{"formula": "CoNi", "sg": "P-3m1", "xc": "PET-OMat-S (machine-learned potential)", "atomic volume [A^3/atom]": 11}
{"formula": "hexagonal Zr3PtNiMnAl3", "sg": "P-6", "xc": "PBEsol", "atomic volume [A^3/atom]": 16}
{"formula": "tetragonal CaSn2Cd3O6", "sg": "P4mm", "xc": "r2SCAN+D3(BJ)", "heat of formation [eV per atom]": -1.4}
{"formula": "rhombohedral Sr3V2O8", "sg": "R-3m", "case": "-1.5% axial strain in the [1-100] direction", "xc": "HSE06", "computed min. direct gap [eV]": 5.429, "experiment": "unstrained Sr3V2O8 (rhombohedral, R-3m): optical gap 3.85 eV (fundamental absorption boundary, optical absorption)"}
{"formula": "monoclinic ordered Ba0.5Sr0.5AgAuSnSe4", "sg": "P2", "case": "+2% biaxial strain in (001), no Poisson relaxation", "xc": "PBEsol", "E_strain [meV per atom]": 5.029, "mean in-plane stress σ_∥ (positive = tensile) [GPa]": 1.490}
{"formula": "trigonal PtCu5Al4", "sg": "P3m1", "case": "-3.6% biaxial strain in (0001), no Poisson relaxation", "xc": "r2SCAN+D3(BJ)-ATM+SOC", "computed band-gap energy [eV]": 0.0}
{"formula": "tetragonal CoCuIn", "sg": "I4mm", "case": "under 12 GPa", "xc": "r²SCAN", "relative volume change [%]": -6.646}
{"formula": "tetragonal MnFeAu4Ga2", "sg": "P4/mmm", "xc": "MACE-MPA-0 (machine-learned potential)", "remark": "doubtful: it relaxed to a cell whose proportions differ from the given one's by over 8%", "lowest ω_opt(Γ) (< 0 if imaginary) [cm⁻¹]": -28.30}
{"formula": "NaGaTe2", "sg": "P-4m2", "xc": "r²SCAN", "ρ [g/cm3]": 4.224, "⟨d_NN⟩ [angstrom]": 2.749, "lattice parameter a [angstrom]": 4.290, "c [angstrom]": 7.431, "mean Na-site bond distance (CN = 4) [angstrom]": 3.043}
{"formula": "tetragonal BaAgSeF", "sg": "P4/nmm", "xc": "LDA", "bulk modulus B [GPa]": 72}
{"formula": "monoclinic BiAs2InSe2Te4", "sg": "Pm", "xc": "r2SCAN+rVV10", "shortest Bi nearest-neighbour distance [angstrom]": 2.908, "first-shell Bi bond distance (max.) [angstrom]": 3.190}
{"formula": "orthorhombic V4Pd3Pt", "sg": "Fmm2", "case": "cell parameters taken from Ti4Pd3Pt", "xc": "AM05", "N(E) within ~0.2 eV of E_F [states/eV per atom]": 1.362, "spin polarisation near the Fermi level [%]": -18.32, "maximum local spin moment [Bohr magnetons]": 0.509}